Calculated properties

When CdHgSnSe4 (space group I-4) is calculated with PBE0, the theoretical band gap is 1.79 eV.
When ordered NiGe0.25Si0.75 (space group R3, no. 146) (-0.5% biaxial strain in the (0001) plane) is calculated with SevenNet-l3i5 (machine-learned potential), the energy relative to the unstrained cell is 0.215 meV/atom and the mean in-plane stress, positive in tension is -0.583 GPa.
When CoNiSn4 (space group R-3m, no. 166) is calculated with PET-OMat-S (machine-learned potential), the elastic constant C44 is 38.86 GPa, the Poisson's ratio (Hill average) is 0.331, the longitudinal speed of sound in a polycrystal is 3.942 km/s, the transverse speed of sound in a polycrystal is 1.981 km/s and the elastic Debye temperature is 243.1 K.
When PtPdNi2Si4 (space group Pm, no. 6) (+0.75% uniaxial strain along [010]) is calculated with r2SCAN, the density of states within about 0.2 eV of the Fermi level is 0.221 states/eV per atom.
When ordered RbCl0.6Br0.4 (space group Immm, no. 71) is calculated with optB88-vdW (remark: doubtful), the hole mass (harmonic mean over directions) is 1.918 m_e.
We ran PET-OMat-S (machine-learned potential) on Zn4OsN4 (space group P-43m) (remark: without LO-TO splitting) and found that its highest zone-center phonon is 641 cm-1.
We ran r2SCAN on SrTi2ZrO6 (space group P4/mmm, no. 123) and found that its density of states within about 0.2 eV of the Fermi level is 0.494 states/eV per atom.
We ran PBE on Ni6BGa2 (space group P-62m) and found that its density of states at the Fermi level is 0.674 states/eV per atom.
We ran PET-OMat-S (machine-learned potential) on cubic Ag2O (+0.8% uniaxial strain along [110]) and found that its lowest optical phonon at the zone centre (negative if imaginary) is 35.53 cm⁻¹.
When ordered SnGe0.5Si1.5N4 (space group Pm, no. 6) (-1% biaxial strain in the (001) plane) is calculated with PBEsol, the lattice constant a is 7.951 Å, the lattice constant b is 3.056 Å, the lattice constant c is 8.129 Å, the density is 4.822 g/cm³, the mean distance to the nearest neighbour is 1.787 Å and the shortest distance from Ge to its first shell of neighbours is 1.826 Å.
When ordered W0.5Mo0.5Si2 (space group I41/amd, no. 141) is calculated with r2SCAN, the density of states within about 0.4 eV of the Fermi level is 0.095 states/eV per atom.
When Ga2AlP2Sb (space group Imm2) is calculated with r2SCAN (remark: without LO-TO splitting), the highest zone-center phonon is 409 cm-1.
We ran PET-OMAD-S (machine-learned potential) on Nb3Al5 (space group Pmmm, no. 47) and found that its lowest optical phonon at the zone centre (negative if imaginary) is 141.0 cm⁻¹.
We ran PBEsol on SrBaRu2O6 (space group Fm-3m) (-4.5% biaxial strain in the (001) plane) and found that its magnetic moment is 0.00 μB/atom.
We ran PBE on Sr2Ag2AsBi (space group P-6m2, no. 187) and found that its theoretical band gap is 0.00 eV.
When SnSi5 (space group P3m1) is calculated with PBEsol, the elastic constant C44 is 43.72 GPa, the Poisson's ratio (Hill average) is 0.254, the Vickers hardness (empirical estimate) is 7.010 GPa, the longitudinal speed of sound in a polycrystal is 6.602 km/s, the transverse speed of sound in a polycrystal is 3.789 km/s and the elastic Debye temperature is 446.0 K.
When Ga3ScAl2N6 (space group P31m, no. 157) is calculated with LAK, the formation energy is -1.17 eV/atom.
When NiVTe4 (space group P21/m) (-2.4% uniaxial strain along [010]) is calculated with PBEsol, the longest distance from Te to its first shell of neighbours is 2.727 Å and the mean transverse strain is 0.875 %.
We ran LDA on BiSbSe3 (space group R3m, no. 160) and found that its elastic constant C44 is 40.23 GPa.
We ran CHGNet 0.3.0 (machine-learned potential) on TaW3Mo2 (space group Cm, no. 8) (-3% uniaxial strain along [010], other dimensions held) and found that its energy relative to the unstrained cell is 16.53 meV/atom and its uniaxial stress, positive in tension is -11.35 GPa.
When NaLiNb2S6 (space group R32) is calculated with MACE-MPA-0 (machine-learned potential), the formation energy is -0.82 eV/atom.
We ran PBE on ordered ScIn0.5Ga0.5O3 (space group R3, no. 146) (remark: doubtful: it includes the strain energy of another functional's geometry) and found that its formation energy is -2.56 eV/atom.
We ran LDA on BaIn4Si3 (space group P4/mmm) and found that its volume is 24.3 Å³/atom.
When ordered Mg0.5Hg0.5S (space group P4/mmm, no. 123) is calculated with PET-OMat-S (machine-learned potential), the bulk modulus is 69 GPa.
When ordered In0.5Al0.5Sb (space group P-4m2, no. 115) (+4.5% shear strain between [001] and [110]) is calculated with LDA, the mean distance to the nearest neighbour is 2.683 Å, the shortest distance from In to its first shell of neighbours is 2.769 Å and the longest distance from In to its first shell of neighbours is 2.795 Å.
When CsScBr3 (space group P63/mmc, no. 194) (on the lattice of CsTiBr3) is calculated with PBEsol, the theoretical band gap is 0.00 eV.
When Ca2SnTiO6 (space group P4/mmm, no. 123) is calculated with SevenNet-0 (machine-learned potential), the volume is 12.6 Å³/atom.
When Li3FeN2 (space group Ibam, no. 72) (-0.5% uniaxial strain along [010]) is calculated with PBEsol, the longest distance from N to its first shell of neighbours is 2.133 Å and the mean transverse strain is 0.037 %.
When ordered K0.5Na1.5Ga3 (space group I4mm, no. 107) (+3% biaxial strain in the (001) plane) is calculated with r2SCAN (remark: doubtful: so small a gap may close between the k-points), the theoretical band gap is 0.05 eV.
When AsPN2Cl4 (space group Cm) (+4.5% uniaxial strain along [010], other dimensions held) is calculated with PBE+D3(BJ), the energy relative to the unstrained cell is 1.287 meV/atom and the uniaxial stress, positive in tension is 0.469 GPa.
We ran PBE0@PBE on diopside (CaMgSi2O6) (-0.75% uniaxial strain along [010]) and found that its theoretical smallest direct gap is 7.564 eV.
We ran PBEsol on HfWTi2O8 (space group C222, no. 21) (+3% biaxial strain in the (001) plane) and found that its density of states within about 0.4 eV of the Fermi level is 0.491 states/eV per atom, its spin polarisation near the Fermi level is 54.19 %, its largest spin moment on one atom is 0.553 μB, its energy relative to the unstrained cell is 10.35 meV/atom and its mean in-plane stress, positive in tension is 4.579 GPa.